orthorhombic Ge4 Nb1 Ti2 Zr3 (space group Amm2, no. 38) / MS1 (remark: doubtful: it includes the strain energy of another functional's geometry) / heat of formation -0.79 eV/atom
tetragonal Cd1 Li2 Si1 Te4 (space group I-42m, no. 121) / PET-OMAD-S (machine-learned potential) / Voigt–Reuss–Hill shear modulus 10.83 GPa / Young's modulus E in the Hill approximation 28.95 GPa / c11 43.16 GPa / c12 28.14 GPa / c13 21.61 GPa / c33 38.62 GPa
cubic Cu1 Mn2 Se4 (space group Fd-3m, no. 227), neutral selenium on the copper site, 28-atom cell / PBEsol+DMFT / largest long-lived d-shell local moment in the paramagnetic state 3.742 Bohr magnetons / highest instantaneous on-site magnetic moment of the d electrons 3.895 Bohr magnetons
triclinic Bi3 Rh6 Se1 Te8 (space group P1, no. 1), middle pair / r²SCAN (remark: doubtful: the reference from which the result counts may be unsound) / pair association energy (negative favors association) 0.096 eV
orthorhombic Cd2SnO4, selenium at the oxygen position (5-fold site), 1 in 16 / optB86b-vdW (remark: doubtful: it includes the strain energy of another functional's geometry) / substitution energy E_sub 3.26 eV
hexagonal Ba1 Ge4 Pd6 (space group P-6m2, no. 187), tin at the germanium position (9-fold site), 1 in 12 / SG4 / density of states N(E) averaged over approximately EF ± 0.4 eV 0.444 states/eV per atom
hexagonal Fe3 Ga1 Sn2 (space group P6/mmm, no. 191), neutral iron-site vacancy, 36-atom cell / GGA-PBEsol (remark: doubtful: the moment doesn't fit the electron count, so bands are partly filled on this k-mesh) / cell spin magnetic moment 1.403 Bohr magnetons / maximum site-projected spin moment 2.123 Bohr magnetons
FeRhCo2 (space group I-4m2), (100) surface, 3.6 Å film / GGA-PBEsol / density of states N(E) averaged over approximately EF ± 0.2 eV 1.405 states/eV per atom / spin polarization P close to the Fermi level -63.32 % / maximum site-projected spin moment 3.021 Bohr magnetons
tetragonal In1 Mo1 O4 (space group I4_1md, no. 109) / BEEF-vdW / density of states N(E) averaged over approximately EF ± 0.4 eV 0.344 states/eV per atom / spin polarization P close to the Fermi level 66.41 % / maximum site-projected spin moment 0.876 Bohr magnetons
Cs2KInCl6 (space group Fm-3m), Hg substituting for In, 1 in 4 / r2SCAN+rVV10 / substitution energy E_sub 4.32 eV
orthorhombic Cr2 Pd3 Pt3 (space group Fmmm, no. 69) / r²SCAN / net spin moment 0.73 μ_B/atom
Pt4Cu5Ge (space group P-1), (001) surface, 11.5 Å film / N12 (remark: doubtful: the average over energy may be far from the value at the Fermi level itself, and can even change the other way) / density of states N(E) averaged over approximately EF ± 0.2 eV 0.327 states/eV per atom
orthorhombic Mo1 Nb1 S8 Sn2 (space group Pmm2, no. 25), neutral sulfur-site vacancy (next to 1 Nb and 2 Sn), 24-atom cell / HSE / density of states N(E) averaged over approximately EF ± 0.4 eV 0.164 states/eV per atom
hexagonal Cd3 S2 Te1 (space group P6_3mc, no. 186), (10-10) slab, 3.7 Å film / HISS / VBM depth below vacuum 5.82 eV
tetragonal Mg2 Pd6 Sc1 Y3 (space group I4mm, no. 107) / MACE-MPA-0 (machine-learned potential) / heat of formation -0.82 eV/atom
tetragonal Br1 I2 Na3 (space group I4/mmm, no. 139), (110) slab, 15.7 Å film / r2SCAN+D3(BJ) (remark: doubtful: it includes the strain energy of another functional's geometry) / surface formation energy 0.20 J/m2
Z-phase TaCrN, (100) slab, 7.5 Å film / r²SCAN (remark: doubtful: it includes the strain energy of another functional's geometry) / surface formation energy 3.63 J/m2
hexagonal Mg3 Rh2 Ru1 Sn3 (space group P-62m, no. 189) / r²SCAN / unit-cell parameter a 7.540 Å / lattice parameter c 3.272 Å
monoclinic Os2 Pd4 Ru1 (space group C2/m, no. 12) / r²SCAN / heat of formation 0.19 eV/atom
tetragonal Cd1 Hg2 Te4 Zn1 (space group P-42m, no. 111), neutral mercury on the cadmium site, 32-atom cell / r²SCAN / mean outward relaxation of the nearest neighbours around the defect 0.007 Å / maximum host-atom displacement Δr_max 0.007 Å
hexagonal Mo3 Nb1 Se8 (space group P-6m2, no. 187), phosphorus at the selenium position (site 2 of 4), 1 in 24 / r2SCAN+D3(BJ) / density of states N(E) averaged over approximately EF ± 0.4 eV 0.309 states/eV per atom
monoclinic Al1 In1 Te3 (space group Cc, no. 9), (010) slab, 19.3 Å film / PBEsol+D3(BJ) / electron affinity (EA) 4.10 eV
trigonal Ta1 Ti1 W1 (space group P3m1, no. 156) / HSE / calculated energy band gap 0.00 eV
Pd2 Te3, (10-10)-oriented film, about 11 Å thick, with Se for the outermost Te / r²SCAN / density of states N(E) averaged over approximately EF ± 0.2 eV 0.333 states/eV per atom
hexagonal In1 Pd1 Ti1 (space group P-62m, no. 189) / SevenNet-l3i5 (machine-learned potential) / heat of formation -0.45 eV/atom
MgRh2Al (space group P4/mmm), (110) surface, 10.6 Å film / r²SCAN / workfunction 4.44 eV
tetragonal Hf1 Mo4 Ta5 (space group P4/mmm, no. 123), (110) slab, 4.5 Å film / r²SCAN / surface formation energy 2.63 J/m2
geikielite (MgTiO3) (space group R-3, no. 148), erbium at the titanium position, 1 in 8 / GGA-PBEsol / unit-cell parameter a 5.101 Å / lattice parameter c 13.89 Å / ⟨d⟩ from the doped site to its 6 NNs 2.135 Å / relative change in volume per atom 2.303 %
orthorhombic Br1 I1 Pb1 (space group Pnma, no. 62), antimony at the lead position, 1 in 8 / PBE0-1/3 / calculated electronic gap between occupied and empty levels 2.795 eV / cell spin magnetic moment 1 Bohr magnetons / maximum site-projected spin moment 0.476 Bohr magnetons
TmPtP (space group P-6m2), neutral P-on-Pt antisite, 24-atom cell, from the pure elements / HSE (remark: doubtful: it includes the strain energy of another functional's geometry) / energy of formation -5.37 eV
Ba2Rh3PdSb4 (space group C222) / HSE / density of states N(E) averaged over approximately EF ± 0.4 eV 0.439 states/eV per atom
A15 Nb3Bi, cadmium at the bismuth position, 1 in 8 / MACE-MPA-0 (machine-learned potential) / substitution energy E_sub 0.69 eV